Simulation summary

* ScTi2Zn3 in P4/mmm: r2SCAN elastic constant (C11) 129 GPa, elastic constant (C12) 93.3 GPa, elastic constant (C13) 86.5 GPa, elastic constant (C33) 142 GPa, elastic constant (C44) 92.7 GPa, elastic constant (C66) 103 GPa
* BaGeTeO6 in P-6c2, #188: r2SCAN elastic constant (C11) 226 GPa, elastic constant (C12) 109 GPa, elastic constant (C13) 52.8 GPa, elastic constant (C33) 131 GPa, elastic constant (C44) 33.9 GPa
* Pd2AgAl in P4/mmm, #123: r2SCAN elastic constant (C11) 215 GPa, elastic constant (C12) 104 GPa, elastic constant (C13) 128 GPa, elastic constant (C33) 178 GPa, elastic constant (C44) 73.0 GPa, elastic constant (C66) 47.9 GPa
* PrIr4B4 in P42/n, #86: r2SCAN elastic constant (C16) 25.3 GPa
* beta-NbPt3: r2SCAN elastic constant (C44) 77.7 GPa, elastic constant (C55) 96.8 GPa, elastic constant (C66) 113 GPa, elastic constant (C15) 13.5 GPa, elastic constant (C25) -11.4 GPa, elastic constant (C35) -3.1 GPa
* Ti2VMo5 in I4/mmm, #139: r2SCAN elastic constant (C11) 330 GPa, elastic constant (C12) 158 GPa, elastic constant (C13) 163 GPa, elastic constant (C33) 328 GPa, elastic constant (C44) 23.8 GPa, elastic constant (C66) 25.7 GPa
* Sr3CaF8 in I4/mmm, #139: r2SCAN elastic constant (C11) 136 GPa, elastic constant (C12) 48.5 GPa, elastic constant (C13) 48.2 GPa, elastic constant (C33) 136 GPa, elastic constant (C44) 32.6 GPa, elastic constant (C66) 32.4 GPa
* Y4AsP2S in P2/m, #10: r2SCAN elastic constant (C11) 170 GPa, elastic constant (C12) 43.5 GPa, elastic constant (C13) 56.6 GPa, elastic constant (C22) 170 GPa, elastic constant (C23) 56.8 GPa, elastic constant (C33) 155 GPa
* RhPS in Pca21, #29: r2SCAN elastic constant (C11) 382 GPa, elastic constant (C12) 66.7 GPa, elastic constant (C13) 69.0 GPa, elastic constant (C22) 362 GPa, elastic constant (C23) 65.1 GPa, elastic constant (C33) 389 GPa
* CsRb3Ag2Sb2 in Pm, #6: r2SCAN+rVV10 elastic constant (C46) 4.3 GPa
* WMoSe2S2 in P-3m1, #164: r2SCAN+rVV10 elastic constant (C11) 220 GPa, elastic constant (C12) 51.7 GPa, elastic constant (C13) 10.8 GPa, elastic constant (C33) 49.0 GPa, elastic constant (C44) 15.7 GPa, elastic constant (C14) 0.0 GPa
* MgTaRh2 in P4/mmm, #123: r2SCAN (remark: elastically unstable) elastic constant (C11) 157 GPa, elastic constant (C12) 188 GPa, elastic constant (C13) 116 GPa, elastic constant (C33) 194 GPa, elastic constant (C44) 63.9 GPa, elastic constant (C66) 94.3 GPa
* Ti2CdC in P63/mmc: r2SCAN elastic constant (C11) 278 GPa, elastic constant (C12) 77.0 GPa, elastic constant (C13) 48.9 GPa, elastic constant (C33) 224 GPa, elastic constant (C44) 41.4 GPa
* LaPt3P in P4mm, #99: r2SCAN elastic constant (C11) 226 GPa, elastic constant (C12) 120 GPa, elastic constant (C13) 139 GPa, elastic constant (C33) 263 GPa, elastic constant (C44) 69.3 GPa, elastic constant (C66) 54.3 GPa
* NdCrOSe2 in C2/m: r2SCAN elastic constant (C44) 59.3 GPa, elastic constant (C55) 44.0 GPa, elastic constant (C66) 64.8 GPa, elastic constant (C15) -2.4 GPa, elastic constant (C25) -9.0 GPa, elastic constant (C35) 2.6 GPa
* Mo2CrGa in Ama2, #40: r2SCAN elastic constant (C11) 385 GPa, elastic constant (C12) 94.5 GPa, elastic constant (C13) 99.5 GPa, elastic constant (C22) 347 GPa, elastic constant (C23) 130 GPa, elastic constant (C33) 319 GPa
* Ba4AgAu3 in Pm: r2SCAN elastic constant (C44) 16.1 GPa, elastic constant (C55) 13.7 GPa, elastic constant (C66) 15.9 GPa, elastic constant (C15) -0.7 GPa, elastic constant (C25) 0.5 GPa, elastic constant (C35) 0.9 GPa
* Li4TaN3 in Ibca, #73: r2SCAN elastic constant (C11) 167 GPa, elastic constant (C12) 36.8 GPa, elastic constant (C13) 49.7 GPa, elastic constant (C22) 203 GPa, elastic constant (C23) 41.7 GPa, elastic constant (C33) 180 GPa
* YAu3Al2 in Cmmm, #65: r2SCAN elastic constant (C11) 194 GPa, elastic constant (C12) 77.3 GPa, elastic constant (C13) 77.7 GPa, elastic constant (C22) 192 GPa, elastic constant (C23) 102 GPa, elastic constant (C33) 224 GPa
* LiPrO2 in P21/c, #14: r2SCAN elastic constant (C11) 211 GPa, elastic constant (C12) 89.1 GPa, elastic constant (C13) 45.9 GPa, elastic constant (C22) 260 GPa, elastic constant (C23) 84.4 GPa, elastic constant (C33) 153 GPa
* double perovskite Ba2HoSbO6: r2SCAN elastic constant (C11) 292 GPa, elastic constant (C12) 75.9 GPa, elastic constant (C44) 79.9 GPa
* La2Pt3AgAl4 in P-4m2, #115: r2SCAN elastic constant (C11) 156 GPa, elastic constant (C12) 80.5 GPa, elastic constant (C13) 105 GPa, elastic constant (C33) 147 GPa, elastic constant (C44) 39.1 GPa, elastic constant (C66) 9.4 GPa
* ScSbSe3 in P21/m, #11: r2SCAN+rVV10 elastic constant (C46) 0.0 GPa
* Nb3Sb in Pm-3n, #223: r2SCAN elastic constant (C11) 331 GPa, elastic constant (C12) 105 GPa, elastic constant (C44) 72.9 GPa